Simulation summary

PBEsol gives the (100) surface of In2AlNSb2 (I-4m2) (4.1 Å film) a mean density of states in a window of roughly ±0.2 eV centred on E_F of 0.146 states/eV per atom. r2SCAN+SOC gives orthorhombic PdSn (Pnma) a mean density of states in a window of roughly ±0.2 eV centred on E_F of 0.221 states/eV per atom. vdW-DF-cx predicts that tetragonal SrLaCuO4 (I4mm) has a mean density of states in a window of roughly ±0.2 eV centred on E_F of 0.240 states/eV per atom. PBE gives the orthorhombic TaWN2 (100) surface (Imm2) (4.4-Å-thick slab) a mean density of states in a window of roughly ±0.2 eV centred on E_F of 0.891 states/eV per atom. revPBE gives the CsCl-type NiAl (110) surface (16.4-Å-thick slab) a mean density of states in a window of roughly ±0.2 eV centred on E_F of 0.509 states/eV per atom. rVV10 predicts that CrB-type CaSi has a mean density of states in a window of roughly ±0.2 eV centred on E_F of 0.442 states/eV per atom and a mean Fermi velocity ⟨v_F⟩ of 3.694 10⁵ m/s. PBEsol predicts that the (110) surface of Ti2CN (P4/mmm) (4.3 Å film) has a mean density of states in a window of roughly ±0.2 eV centred on E_F of 0.372 states/eV per atom. PBE predicts that the tetragonal NiCu2 (001) surface (I4/mmm) (21.1-Å-thick slab) (remark: doubtful) has a mean density of states in a window of roughly ±0.2 eV centred on E_F of 0.656 states/eV per atom. LDA gives tetragonal LuNi2B2C (I4/mmm) a mean density of states in a window of roughly ±0.2 eV centred on E_F of 0.473 states/eV per atom. PBE gives the tetragonal TiNbRu2 (110) surface (P4/mmm) (6.5-Å-thick slab) (remark: doubtful) a mean density of states in a window of roughly ±0.2 eV centred on E_F of 0.806 states/eV per atom. r²SCAN gives the tetragonal Ti4NbN5 (100) surface (I4/m) (13.5-Å-thick slab) a mean density of states in a window of roughly ±0.2 eV centred on E_F of 0.430 states/eV per atom. PW91 predicts that the orthorhombic Cu2InAl3 (110) surface (Fmm2) (4.4-Å-thick slab) (remark: doubtful) has a mean density of states in a window of roughly ±0.2 eV centred on E_F of 0.401 states/eV per atom. PBEsol predicts that a (110) surface slab of IrCoAl2 (about 8 Å thick, with nickel in place of the outermost aluminum) has a mean density of states in a window of roughly ±0.2 eV centred on E_F of 1.239 states/eV per atom, an electron spin polarization in an energy window around E_F of -62.17 % and a highest spin moment of any atom of 1.510 μB. MS2 predicts that face-centered cubic Au has a mean density of states in a window of roughly ±0.2 eV centred on E_F of 0.281 states/eV per atom and a mean Fermi velocity ⟨v_F⟩ of 13.54 10⁵ m/s. PW91 predicts that the (010) surface of ReCoP (Pnma) (3.8 Å film) has a mean density of states in a window of roughly ±0.2 eV centred on E_F of 1.229 states/eV per atom. PW91 predicts that Pd (Fm-3m) has a mean density of states in a window of roughly ±0.2 eV centred on E_F of 2.100 states/eV per atom and a mean Fermi velocity ⟨v_F⟩ of 2.929 10⁵ m/s. r²SCAN predicts that the AlB2-type ZrB2 (11-20) surface (7.8-Å-thick slab) (remark: doubtful: the k-mesh, or the interpolation on it, may be too coarse) has a mean density of states in a window of roughly ±0.2 eV centred on E_F of 0.375 states/eV per atom. LDA predicts that the tetragonal PdAu (100) surface (P4/nmm) (8.6-Å-thick slab) has a mean density of states in a window of roughly ±0.2 eV centred on E_F of 1.030 states/eV per atom. r²SCAN gives the hexagonal TiCrP (10-10) surface (P-62m) (11.1-Å-thick slab) (remark: doubtful) a mean density of states in a window of roughly ±0.2 eV centred on E_F of 0.708 states/eV per atom. r²SCAN gives the (10-10) surface plane of breithauptite (NiSb) (10.3-Å-thick slab) a mean density of states in a window of roughly ±0.2 eV centred on E_F of 0.659 states/eV per atom. PBE predicts that the tetragonal Si3C2Ge (100) surface (I-4m2) (9.8-Å-thick slab) (remark: doubtful: the k-mesh, or the interpolation on it, may be too coarse) has a mean density of states in a window of roughly ±0.2 eV centred on E_F of 0.116 states/eV per atom. PBE gives the monoclinic PtNiGe2 (010) surface (P21/m) (5.4-Å-thick slab) a mean density of states in a window of roughly ±0.2 eV centred on E_F of 0.523 states/eV per atom. PBE predicts that a (110) surface slab of CoNiSi2 (~9 Å thick ({110} of the parent tetragonal lattice)) has a mean density of states in a window of roughly ±0.2 eV centred on E_F of 0.569 states/eV per atom. WC gives the trigonal Co3ZnSi5 (11-20) surface (P3m1) (7.6-Å-thick slab) a mean density of states in a window of roughly ±0.2 eV centred on E_F of 0.547 states/eV per atom. PBEsol predicts that the alpha-Ga (010) surface (11.5-Å-thick slab) has a mean density of states in a window of roughly ±0.2 eV centred on E_F of 0.566 states/eV per atom. revPBE predicts that the (110) surface of HfZrC2 (P4/mmm) (9.3 Å film) has a mean density of states in a window of roughly ±0.2 eV centred on E_F of 0.173 states/eV per atom. PBEsol gives the orthorhombic VW2Si6 (001) surface (Immm) (4.8-Å-thick slab) a mean density of states in a window of roughly ±0.2 eV centred on E_F of 0.933 states/eV per atom. PBE predicts that the hexagonal TaGe2 (0001) surface (P6222) (13.6-Å-thick slab) has a mean density of states in a window of roughly ±0.2 eV centred on E_F of 0.635 states/eV per atom. PBE predicts that CoNiCu (I4mm) has a mean density of states in a window of roughly ±0.2 eV centred on E_F of 0.844 states/eV per atom, a mean Fermi velocity ⟨v_F⟩ of 3.337 10⁵ m/s, an electron spin polarization in an energy window around E_F of -63.39 % and a highest spin moment of any atom of 1.664 μB. PBE gives YNi2B2C (I4/mmm) a mean density of states in a window of roughly ±0.2 eV centred on E_F of 0.480 states/eV per atom. PBE predicts that the (101) surface of LaCuSbO (P4/nmm) (7.6 Å film) has a mean density of states in a window of roughly ±0.2 eV centred on E_F of 0.353 states/eV per atom. PBEsol gives the orthorhombic AgCu2Sn (100) surface (Pmn21) (4.4-Å-thick slab) (remark: doubtful) a mean density of states in a window of roughly ±0.2 eV centred on E_F of 0.390 states/eV per atom.